Simulation summary

NaZn3Ga2 (P6/mmm) was studied in r²SCAN, where its elastic shear modulus equals 18 GPa and its Young's modulus (Y) equals 49 GPa.
Within HSE06, cubic Ca3SbN (Pm-3m, cubic) is found to have a calculated E_gap of 1.1 eV.
cubic YbF2 (Fm-3m, cubic) (temperature: 300) was studied in HSE06, where its κL along the highest-κL direction (BTE, HSE06, 300 K) equals 4.35 W/(m K), its mean phonon thermal conductivity κph at 300 K for isotopically pure material (Boltzmann transport, HSE06) equals 4.36 W/(m K), its fraction of the scattering of heat-carrying phonons arising from four-phonon (4ph) processes in an HSE06 Boltzmann transport calculation at 300 K equals 8.8 %, its phonon mean free path at which the normalized cumulative κL reaches 0.5 (BTE with HSE06, T = 300 K) equals 9.5 nm, its κph(300 K) along a from HSE06 Boltzmann transport calculations equals 4.35 W/(m K) and its κph,b (300 K, HSE06 BTE) equals 4.35 W/(m K).
Within r2SCAN, intrinsic part, bands filled at 300 K, hexagonal SnGaCa (P6_3/mmc, hexagonal) is found to have a r²SCAN intrinsic SHC for a spin current polarized along its flow direction of 3 ħ/e S/cm and a spin Hall conductivity (r2SCAN) of 22 ħ/e S/cm.
tetragonal GaZn2AgSe4 (I-42m, tetragonal) was studied in ensemble Monte Carlo (on r2SCAN's valleys corrected by HSE06), where its (v_peak − vd(2E_peak))/v_peak for electrons equals 35 %, its peak electron drift velocity equals 1.84 10⁷ cm/s, its applied field needed to bring electrons to 90% of their highest drift velocity equals 18 kV/cm, its MC-simulated electron mobility μn along the applied field equals 1100 cm²/Vs, its electric field at peak electron drift velocity equals 23 kV/cm and its average energy per electron in an electric field of 100 kV/cm equals 1.122 eV.
Within Boltzmann equation in r2SCAN+U, HfWO4 (I41/amd) (remark: without scattering by spins) is found to have a ratio of κph along the most conductive direction to that along the least conductive (300 K, Boltzmann equation, r²SCAN+U) of 1.04, a smallest principal value of the lattice thermal conductivity tensor at 300 K from the Boltzmann transport equation with r²SCAN+U of 14.63 W/(m K), a Tr(κph)/3 at 300 K from the phonon Boltzmann equation at the r2SCAN+U level of 15.02 W/(m K) and a mean phonon thermal conductivity κph at 300 K and 20 nm grain size calculated using r2SCAN with a Hubbard U correction of 7.81 W/(m K).
Within r²SCAN, α-MoSi2 (I4/mmm, tetragonal) is found to have an rms group velocity of electrons at the Fermi energy of 6.36 10⁵ m/s, a ħω_p,a of 2.15 eV, a plasma frequency ωp along b of 2.15 eV and a plasma frequency ωp along c of 2.64 eV.
Within derived from Eliashberg theory (on r2SCAN's linear response, with PBEsol's spin-orbit correction), rhombohedral ordered Hf0.5Zr0.5N (R-3m, rhombohedral) is found to have a Jd (clean limit) of 162.7 MA/cm².